Calculated properties

DFT-LDA run on sphalerite-type ZnO with Al occupying 8.33% of the cation sublattice and compensating vacancies occupying 4.17% of it, fully relaxed Zn₄₂Al₄O₄₈ supercell, one special quasi-random structure finished: lattice parameter a = 4.471 Å
DFT (PBEsol) run on amorphous SiO₂ with 4.1 OH/nm², band of the bend of OH bonded to Si (the highest in wavenumber of 3 such; one mode per cell) at the reacting site before the step O-H* + SiMe3(OMe) → O-SiMe2(OMe)* + CH4, A_cell = 1.5 nm² (remark: not checked against measurements; one small patch, and a learned potential made the glass; rough, from few k-points) finished: I_IR per cell (in-plane, x + y) = 210 km/mol
ωB97X-D3(BJ) run on first-order saddle point along the gas-phase abstraction path from SiH₃N(CH₃)₂ + NH₂ to SiH₃N(CH₂)(CH₃) + NH₃, doublet reaction channel finished: unsigned imaginary frequency ν_i = 1377 cm-1, net Hirshfeld charge on the first reactant moiety = 0.10 e, total spin population on the atoms of the first reactant = 0.42
ωB97X-D3(BJ) run on homogeneous gas-phase protolytic reaction between IrF₆ and CH₃CH₂OH producing Ir(CH₃CH₂O)F₅ and HF finished: r_Ir–O (new bond in product 1) = 1.85 Å, Mayer bond order of the first product's new iridium–oxygen bond = 1.13, Hirshfeld stockholder charge on the first product's iridium atom = 0.80 e, length of the new hydrogen–fluorine bond in the second reaction product = 0.93 Å, BO_Mayer(H–F) of the new bond in product 2 = 0.97
DD-PBE0 on HSE06 geometries run on rutile SnO₂ (space group No. 136), pair made of an indium-on-tin substitution and a niobium-on-tin substitution, charge +1, spin 1/2, about Cs symmetry, nucleus: Sn with 6 O at 2.01 to 2.18 Å, 2.18 Å from the atom with the most spin (remark: the isotropic part lacks core polarization) finished: isotropic ¹¹⁹Sn hyperfine coupling constant A_iso = 102 MHz, ¹¹⁹Sn dipolar hyperfine coupling T (A∥ = a_iso + 2T) = 5.42 MHz
PBEsol ΔSCF on r2SCAN+rVV10 geometries run on hydroxylated monoclinic ZrO2(-111), with 4.5 bridging OH per nm², N atom (bonded to 2 C and Zr; one of 2 alike) of intact adsorbed Zr(NEtMe)4, coverage 0.75 per nm² (remark: not checked against measurements; a bond of the surface opens) finished: ΔBE(N 1s) vs. N bonded to 2 C and Zr in Zr(NEtMe)4(g) = -0.50 eV
HSE06 hybrid DFT run on O at an interstitial site in amorphous Ga-Zn oxide (Ga:Zn = 1:2 at. ratio), at a site where it rests at charge 0 as a peroxide ion, with O bonded to Zn at 1.97 Å, Zn at 2.04 Å, Zn at 2.20 Å, and O bonded to Zn at 2.01 Å, Ga at 2.20 Å, Zn at 2.50 Å (remark: a learned potential made the glass; not checked against measurements, and a related check on crystals missed; a single hole may be bound too weakly; one site in one model) finished: effective electron–electron correlation energy U = -0.95 eV
binary-encounter-Bethe (BEB) theory on G0W0 levels//ωB97X-D3(BJ) run on gaseous Si(allyl)(OMe)3, name: (allyl)trimethoxysilane (remark: this method missed its lab check) finished: maximum total EI cross section = 25.1 Å²
CCSD(T)//ωB97X-D3(BJ) run on the gas-phase ligand exchange MoF6 + In(CH3)3 → Mo(CH3)F5 + In(CH3)2F (remark: not checked against measurements) finished: 298 K reaction enthalpy = -2.9 kJ/mol
PBEsol on r2SCAN+rVV10 geometries run on perovskite BaZrO₃ with 1 Bi and 1 K co-substituted on the Ba site in 8 formula units, most stable of the arrangements considered, mechanically free, symmetry Pm, pseudocubic a, b, c from shortest to longest (remark: not checked against measurements) finished: average BEC of O along a = -2.95 e, average Z*_bb(O) = -2.87 e, site-averaged BEC of O along c = -2.89 e
RPBE-D3//r2SCAN+rVV10 run on Si₂H₆ on the unpassivated (101̄0) face of wurtzite ZnO, molecular adsorbate, areal density 0.75 nm⁻² (remark: not checked against measurements; at best metastable, as a reacted form is lower in r2SCAN+rVV10) finished: electronic adsorption energy ΔE_ads, exothermic negative = -0.84 eV
ωB97X-D3(BJ) run on the gas-phase silylation Ti(CH3CH(CH3)O)4 + SiH4 → Ti(CH3CH(CH3)O)3(SiH3) + CH3CH(CH3)OH finished: bond length r(Ti–O) (reactant 1, reacting bond) = 1.80 Å, MBO of the reacting Ti–O bond in reactant 1 = 0.97, q_Hirshfeld(Ti) in the first reactant = 0.60 e, length of the reacting H–Si bond in the second reactant = 1.48 Å, MBO of the reacting H–Si bond in reactant 2 = 0.96
HSE06 hybrid DFT run on rhombohedral Bi₂Te₃, ruthenium-on-bismuth substitution finished: nearest-neighbor Ru-Te distance (charge state 0) = 2.70 Å, Ru displacement from the ideal lattice site, charge state 0 = 0.33 Å, nearest-neighbor Ru-Te distance (charge state -1) = 2.68 Å, Ru displacement from the ideal lattice site, charge state -1 = 0.31 Å
transition-state theory on r2SCAN+rVV10 run on isolated Au_ad on Cu(100) (biaxial tension, ε = 1.5%) (remark: not checked against measurements; the prefactor is assumed, and may be tenfold off) finished: surface exchange rate per path for the adatom at 25 °C = 0.083 s⁻¹, surface exchange rate per path for the adatom at 100 °C = 41 s⁻¹, surface exchange rate per path for the adatom at 250 °C = 48000 s⁻¹, surface exchange rate per path for the adatom at 400 °C = 2.4e+06 s⁻¹
ωB97M-V/SMD//B3LYP-D4 run on second transition state for NH₃-assisted hydrolysis of the Si–N bond in the silicon nitride cluster model Si(OH)₂F-NHSiH₃ in aqueous solution, 3 further explicit waters, etchant at 1 mol/L, associative path; at this point: H transfer finished: bond order (Wiberg) of the Si–N linkage to the departing fragment = 0.52, IAO partial charge of the central Si = 1.88 e, leaving-nitrogen IAO charge = -1.07 e
HSE06 hybrid DFT run on Si, sulfur-vacancy complex, ground-state structure at each charge state q finished: formation energy change ΔE_form at the VBM for defect charge -1 and a -1.5% hydrostatic change in cell volume = -192 meV, formation energy change ΔE_form at the VBM for defect charge -1 and a +1.5% hydrostatic change in cell volume = 161 meV, change in defect formation energy at +1% strain under uniaxial stress along [110] for charge state -1, most favorable orientation, Fermi level at the VBM = -29 meV